Computed values

Crystal	Space group	Method	ΔHf [eV per atom]
Rb4La3YS8	R-3m	r2SCAN+rVV10	-2.18
EuOsRhSi2	I-4m2	r2SCAN meta-GGA	-0.88
ScMg3Zn4	I4/mmm	r2SCAN meta-GGA	-0.18
La2Ni2Au	No. 65	r2SCAN meta-GGA	-0.52
V3RuRh6	No. 11	r2SCAN meta-GGA	-0.36
Co2NiPd6	No. 69	r2SCAN meta-GGA	-0.03
Ba3BiP	No. 62	r2SCAN+rVV10	-1.22
Tl2Cu2CrSe4	No. 12	r2SCAN meta-GGA	-0.48
MoTe2O7	P21/c	r2SCAN meta-GGA	-1.47
Mn4O7F	No. 7	r2SCAN+U	-1.92
NaPd3Si2	No. 44	r2SCAN meta-GGA	-0.63
Sc6Rh7Ga16	No. 225	r2SCAN meta-GGA	-0.73
Ca2B5	No. 15	r2SCAN meta-GGA	-0.40
Zr4NbAl3	No. 123	r2SCAN meta-GGA	-0.36
PbBiVO5	C2/m	r2SCAN meta-GGA	-1.94
CaAg3F6	Cmmm	r2SCAN meta-GGA	-2.08